Calculated properties

At the DFT-PBEsol level, disorder due to antisite defects in RhSi (rhodium silicide) [Pnma] (degree of long-range order η = 0.76, 1 for perfect order, 0 for a random alloy) (remark: the lattice partly rebuilt itself on relaxing; a cell changed shape, which a film might not allow) shows a closest Rh···Rh contact of 2.50 Å, a shortest Rh–Si distance of 2.22 Å and a closest Si···Si contact of 2.33 Å.